Calculated properties

CuScS$_{2}$ (#156) | r2SCAN | elastic stiffness constant C$_{11}$: 159 GPa | elastic stiffness constant C$_{12}$: 59.9 GPa | elastic stiffness constant C$_{13}$: 55.4 GPa | elastic stiffness constant C$_{33}$: 158 GPa | elastic stiffness constant C$_{44}$: 31.2 GPa | elastic stiffness constant C$_{14}$: 7.7 GPa
CuHgSeBr (#51) | r2SCAN+rVV10 | elastic stiffness constant C$_{44}$: 9.8 GPa | elastic stiffness constant C$_{55}$: 11.9 GPa | elastic stiffness constant C$_{66}$: 15.4 GPa
CuInSiSe4 (I-4) | r2SCAN+rVV10 | elastic stiffness constant C$_{11}$: 62.9 GPa | elastic stiffness constant C$_{12}$: 23.3 GPa | elastic stiffness constant C$_{13}$: 37.6 GPa | elastic stiffness constant C$_{33}$: 59.0 GPa | elastic stiffness constant C$_{44}$: 32.9 GPa | elastic stiffness constant C$_{66}$: 22.1 GPa
tetragonal As2 Nd1 Pd2 (I4/mmm) | r2SCAN | elastic stiffness constant C$_{11}$: 169 GPa | elastic stiffness constant C$_{12}$: 69.3 GPa | elastic stiffness constant C$_{13}$: 102 GPa | elastic stiffness constant C$_{33}$: 160 GPa | elastic stiffness constant C$_{44}$: 47.9 GPa | elastic stiffness constant C$_{66}$: 29.9 GPa
C$_{12}$H$_{12}$F$_{4}$O$_{8}$Zn (#2) | r2SCAN+rVV10 | elastic stiffness constant C$_{45}$: -8.2 GPa | elastic stiffness constant C$_{46}$: -3.1 GPa | elastic stiffness constant C$_{56}$: 5.8 GPa
Ti7O13 (P-1) | r2SCAN+U | elastic stiffness constant C$_{44}$: 82.5 GPa | elastic stiffness constant C$_{55}$: 105 GPa | elastic stiffness constant C$_{66}$: 101 GPa | elastic stiffness constant C$_{14}$: -13.8 GPa | elastic stiffness constant C$_{15}$: -11.3 GPa | elastic stiffness constant C$_{16}$: -28.5 GPa
HfTeS$_{4}$ (#12) | r2SCAN+rVV10 | elastic stiffness constant C$_{44}$: 45.5 GPa | elastic stiffness constant C$_{55}$: 31.2 GPa | elastic stiffness constant C$_{66}$: 15.3 GPa | elastic stiffness constant C$_{15}$: -13.2 GPa | elastic stiffness constant C$_{25}$: -5.1 GPa | elastic stiffness constant C$_{35}$: -34.6 GPa
Ba$_{2}$Ge$_{5}$N$_{8}$ (#31) | r2SCAN | elastic stiffness constant C$_{11}$: 273 GPa | elastic stiffness constant C$_{12}$: 65.3 GPa | elastic stiffness constant C$_{13}$: 67.3 GPa | elastic stiffness constant C$_{22}$: 215 GPa | elastic stiffness constant C$_{23}$: 106 GPa | elastic stiffness constant C$_{33}$: 236 GPa
Ba$_{3}$MoN$_{4}$ (#61) | r2SCAN | elastic stiffness constant C$_{11}$: 90.1 GPa | elastic stiffness constant C$_{12}$: 22.4 GPa | elastic stiffness constant C$_{13}$: 40.5 GPa | elastic stiffness constant C$_{22}$: 68.2 GPa | elastic stiffness constant C$_{23}$: 36.3 GPa | elastic stiffness constant C$_{33}$: 105 GPa
V$_{2}$CrGa (#40) | r2SCAN | elastic stiffness constant C$_{11}$: 231 GPa | elastic stiffness constant C$_{12}$: 60.0 GPa | elastic stiffness constant C$_{13}$: 57.1 GPa | elastic stiffness constant C$_{22}$: 219 GPa | elastic stiffness constant C$_{23}$: 63.3 GPa | elastic stiffness constant C$_{33}$: 231 GPa
Ba(SCN)Cl·H2O (Pnma) | r2SCAN+rVV10 | elastic stiffness constant C$_{11}$: 63.6 GPa | elastic stiffness constant C$_{12}$: 22.0 GPa | elastic stiffness constant C$_{13}$: 19.9 GPa | elastic stiffness constant C$_{22}$: 50.4 GPa | elastic stiffness constant C$_{23}$: 21.3 GPa | elastic stiffness constant C$_{33}$: 33.6 GPa
CaYPt$_{2}$In$_{4}$ (#38) | r2SCAN | elastic stiffness constant C$_{11}$: 111 GPa | elastic stiffness constant C$_{12}$: 85.7 GPa | elastic stiffness constant C$_{13}$: 61.6 GPa | elastic stiffness constant C$_{22}$: 141 GPa | elastic stiffness constant C$_{23}$: 60.7 GPa | elastic stiffness constant C$_{33}$: 133 GPa